Formula	System	Functional	Remark	Result
α-cristobalite SiO$_{2}$(101) slab with single (Q3) silanols at a coverage of 4.9 nm⁻²	C atom (in a molecule with no bond to the surface; bonded to 4 C) of intact adsorbed dicobalt hexacarbonyl tert-butylacetylene, θ = 0.61 nm⁻²	r2SCAN+rVV10	-	shortest bond length C-C 1.50 Å; longest bond length C-C 1.54 Å; height above the adsorbate-free surface's top heavy atom 3.2 Å
F/Si(100)-(2×1) (1 ML, one F per dimer atom)	C atom (in C4F5; bonded to 2 C, and to Si of the surface) of reacted hexafluorobutadiene (split into C4F5 (on Si) and F (on Si)), θ = 0.85 nm⁻²	r2SCAN+rVV10	other products may be lower	shortest bond length C-C 1.34 Å; longest bond length C-C 1.45 Å; bond length C-Si (to the surface) 1.86 Å; height above the adsorbate-free surface's top heavy atom 0.4 Å